crystal & system & functional & remark & binding energy E$_b$ of the hafnium 4f7/2 level with respect to the vacuum level of the surface without adsorbates (calibrated to one measured line) [eV] \\
\hline
chlorine-terminated monoclinic HfO$_2$(-111) (2.3 terminal Cl/nm², 6.9 bridging Cl/nm²) & surface Hf atom (bonded to 4 O and 3 Cl, and to O of the adsorbate; 1.9 Å below the adsorbate-free surface's top heavy atom) beside intact adsorbed HCOOH, adsorbed at an areal density of 0.76/nm² & r²SCAN ΔSCF on r²SCAN+rVV10 geometries & its lab check passed, but had no case like this; its calibration, in a metal, may not carry over; less sure for a transition metal in a compound & 23.53 \\